DFT results

With a tunnelling model on HSE06 + spin-orbit coupling, we obtain for Ga substituting for Ge in the amorphous layer at the Ti0.50(Si,Ge)0.50/Si0.5Ge0.5 interface (site 11, coordinated by 5 Ti, 2 Ge and 1 Si, sample 11) a log₁₀(ρ_c in Ω·cm²) of -9.05.

With r2SCAN (VASP, relaxed), we obtain for B in a void of the film (site 1, with 2 Ti and 1 Ge as neighbours) at a contact of amorphous Ti0.50(Si,Ge)0.50 on Si0.5Ge0.5, sample 2 an E_seg relative to the bulk of 0.245 eV, an electron barrier height shift of 0.147 eV and an excess volume introduced by the dopant of 7.97 Å3.